Simulation summary

monoclinic HfO2 [P21/c], Mg dopant on a Hf site paired with a Zr dopant on a Hf site, charge -1, spin 1/2, about C1 symmetry, nucleus: Hf with 7 O at 2.03 to 2.21 Å, 2.16 Å from the atom with the most spin by r²SCAN on HSE06 geometries (remark: this charge is never the stable one) -> site spin magnetisation (Voronoi-cell integration) -0.013 electrons
4H-SiC, Mg dopant on a Si site paired with an O dopant on a C site, 4H polytype, charge +1, spin 1/2, on the hexagonal site of C and the quasi-cubic site of Si, about C1 symmetry, nucleus: C with 4 Si at 1.88 to 1.90 Å, 2.89 Å from the atom with the most spin, the higher in isotropic coupling's size of 2 such by r²SCAN on HSE06 geometries -> site spin magnetisation (Voronoi-cell integration) 0.060 electrons
Si-I, substitutional Au dopant paired with a substitutional Se dopant, charge +1, spin 1, about C3v symmetry, nucleus: Si with 4 Si at 2.33 to 2.36 Å, 3.74 Å from the atom with the most spin, mean of 3 alike by r²SCAN on HSE06 geometries (remark: the ground state is unsure) -> site spin magnetisation (Voronoi-cell integration) 0.006 electrons